Computed values

r²SCAN+U run on CaFe2F10 (Pc) finished: elastic constant (C44) = 20.9 GPa, elastic constant (C55) = 13.5 GPa, elastic constant (C66) = 21.3 GPa, elastic constant (C15) = -0.6 GPa, elastic constant (C25) = 2.2 GPa, elastic constant (C35) = -14.1 GPa
r²SCAN+rVV10 run on Ba2InSbTe5 (Cmc2_1) finished: elastic constant (C11) = 65.4 GPa, elastic constant (C12) = 19.4 GPa, elastic constant (C13) = 30.0 GPa, elastic constant (C22) = 48.7 GPa, elastic constant (C23) = 21.9 GPa, elastic constant (C33) = 47.8 GPa
r²SCAN run on YCuSnS3 (Ama2) finished: elastic constant (C11) = 99.2 GPa, elastic constant (C12) = 28.3 GPa, elastic constant (C13) = 14.2 GPa, elastic constant (C22) = 67.3 GPa, elastic constant (C23) = 27.7 GPa, elastic constant (C33) = 85.2 GPa
r²SCAN+rVV10 run on InPSeS3 (P1) finished: elastic constant (C11) = 45.0 GPa, elastic constant (C12) = 8.6 GPa, elastic constant (C13) = 24.7 GPa, elastic constant (C22) = 39.2 GPa, elastic constant (C23) = 23.6 GPa, elastic constant (C33) = 37.9 GPa
r²SCAN run on YBO2Se (Cmc2_1) finished: elastic constant (C11) = 127 GPa, elastic constant (C12) = 24.3 GPa, elastic constant (C13) = 23.1 GPa, elastic constant (C22) = 73.3 GPa, elastic constant (C23) = 31.1 GPa, elastic constant (C33) = 189 GPa
r²SCAN run on Y2Ir3PdGe4 (P-4m2) finished: elastic constant (C11) = 211 GPa, elastic constant (C12) = 110 GPa, elastic constant (C13) = 147 GPa, elastic constant (C33) = 232 GPa, elastic constant (C44) = 54.1 GPa, elastic constant (C66) = 31.9 GPa
r²SCAN+U run on Ca2MnFeO5 (Pnma) finished: elastic constant (C44) = 69.8 GPa, elastic constant (C55) = 61.3 GPa, elastic constant (C66) = 69.7 GPa
r²SCAN run on Zr3O2 (R-3c) finished: elastic constant (C11) = 337 GPa, elastic constant (C12) = 92.2 GPa, elastic constant (C13) = 140 GPa, elastic constant (C33) = 282 GPa, elastic constant (C44) = 121 GPa, elastic constant (C14) = -13.1 GPa